First-principles data

compound, system, functional, remark, result
glassy InGaZnO4, one Kr atom, rev-vdW-DF2 on r²SCAN+rVV10 geometries, not checked against measurements; a learned potential made the glass; in some cells the energy may include a settling of the glass, "binding energy at the deepest site in the host (free gas as zero, negative if bound, median across 5 cells) 1.92 eV"
"(111)-oriented CoSi2 with a bare surface ending in the atomic planes Si, Co, Si", "C atom (in CH3; bonded to 3 H, and to Si and Co of the surface) of reacted InMe3 (split into CH3In (on Co and Si), CH3 (on Co and Si) and CH3 (on Si)), coverage 0.91 per nm²", r²SCAN+rVV10, other products may be lower, distance from C to its nearest bonded H neighbour 1.09 Å; maximum bond distance r_max(C–H) 1.15 Å; adsorbate–surface C–Si bond length 1.89 Å; adsorbate–surface C–Co bond length 2.30 Å; Δz above the uppermost heavy atom of the adsorbate-free surface 1.5 Å